ZrSeTe [I212121] (+1% uniaxial strain along [010]) was studied in M06-2X, where its photon energy at which the absorption coefficient reaches 10 μm⁻¹ equals 4.263 eV, its reflectivity R(λ = 589 nm) equals 15.94 %, its refractive index at a wavelength of 589 nm equals 2.329, its extinction coefficient at 589 nm equals 0.000, its refractive index at a wavelength of 193 nm equals 2.171 and its extinction coefficient at 193 nm equals 1.650.